Formula, Space group, Method, Result
LiScBr4, P2/c, r2SCAN meta-GGA, "electronic permittivity 3.73; lowest optical vibration 44 cm⁻¹; highest vibration at Γ, with the longitudinal shift 332 cm⁻¹; total width of the hyperbolic ranges 160 cm⁻¹"
orthorhombic LaScO3, "Imma, no. 74", r2SCAN meta-GGA, "electronic permittivity 4.67; lowest optical vibration at Γ 79 cm⁻¹; highest vibration at Γ, with the longitudinal shift 694 cm⁻¹; mean frequency of the polar vibrations 107 cm⁻¹"
tetragonal CuGaGe2P4, "I-4, no. 82", r2SCAN meta-GGA, electronic permittivity 12.69
wakefieldite-(Nd) (NdVO4), -, r2SCAN meta-GGA, "electronic permittivity 3.91; lowest optical vibration 85 cm⁻¹; highest vibration at Γ, with the longitudinal shift 955 cm⁻¹; largest principal refractive index 2.11; largest principal Born charge of V 4.78 e"
Pt2P3S, P-1, r2SCAN meta-GGA, "electronic permittivity 14.01; lowest optical vibration at Γ 58 cm⁻¹; highest vibration at Γ, with the longitudinal shift 502 cm⁻¹; polar coupling factor 1/ε∞ − 1/ε0 0.0062"
rhombohedral Zr3GeO7, "R3m, no. 160", r2SCAN meta-GGA, "electronic permittivity 5.61; lowest optical vibration at Γ 133 cm⁻¹; highest vibration at Γ, with the longitudinal shift 736 cm⁻¹"
monoclinic NaScTi2O6, "P21/m, no. 11", HSE06 hybrid DFT, "electronic permittivity 5.13; lowest optical vibration at Γ 66 cm⁻¹; highest vibration at Γ, with the longitudinal shift 864 cm⁻¹"
tetragonal scheelite BiVO4, I41/a, r2SCAN meta-GGA, "electronic permittivity 6.46; lowest optical vibration 55 cm⁻¹; highest vibration at Γ, with the longitudinal shift 887 cm⁻¹"
cubic ZrV2O7, "Pa-3, no. 205", r2SCAN meta-GGA, "electronic permittivity 3.86; lowest optical vibration 49 cm⁻¹; highest vibration at Γ, with the longitudinal shift 1046 cm⁻¹; largest principal refractive index 1.96; largest principal Born charge of Zr 7.82 e"
tetragonal K3Ta(O2)4, "I-42m, no. 121", r2SCAN meta-GGA, "electronic permittivity 2.60; lowest optical vibration at Γ 43 cm⁻¹; highest vibration at Γ, with the longitudinal shift 901 cm⁻¹; mean frequency of the polar vibrations 54 cm⁻¹"
tetragonal LuAlF6, "P42/n, no. 86", r2SCAN meta-GGA, "electronic permittivity 1.96; lowest optical vibration at Γ 53 cm⁻¹; highest vibration at Γ, with the longitudinal shift 713 cm⁻¹"
tetragonal Li2ZrF6, "P42/mnm, no. 136", r2SCAN meta-GGA, "electronic permittivity 2.20; lowest optical vibration 57 cm⁻¹; highest vibration at Γ, with the longitudinal shift 639 cm⁻¹; polar coupling factor 1/ε∞ − 1/ε0 0.339"
tetragonal VReO6, "I4, no. 79", r2SCAN meta-GGA, "electronic permittivity 8.25; lowest optical vibration -209 cm⁻¹; highest vibration at Γ, with the longitudinal shift 1051 cm⁻¹; largest principal refractive index 3.23; largest principal Born charge of V 10.51 e"
anhydrite-type NaClO4, -, r2SCAN meta-GGA, "electronic permittivity 2.17; lowest optical vibration at Γ 35 cm⁻¹; highest vibration at Γ, with the longitudinal shift 1207 cm⁻¹; lowest polar vibration 117 cm⁻¹; static birefringence 0.32"
β-ZnC2O4, -, r2SCAN meta-GGA, electronic permittivity 3.04
SnPO3F, P1, r2SCAN meta-GGA, "electronic permittivity 2.75; lowest optical vibration at Γ 34 cm⁻¹; highest vibration at Γ, with the longitudinal shift 1219 cm⁻¹; mean frequency of the polar vibrations 107 cm⁻¹"